DFT results

HSE06 run on CsK2H6N3 [Cm] finished: calculated band gap = 3.25 eV
HSE06 run on Hf2V3Co [R-3m], +2% uniaxial deformation along [11-20] finished: calculated band gap = 0.00 eV
HISS run on NbAl [P213], on the lattice of NbSn finished: calculated band gap = 0.00 eV
LAK run on CuInGe [F-43m], using the LiInGe cell parameters finished: calculated band gap = 0.00 eV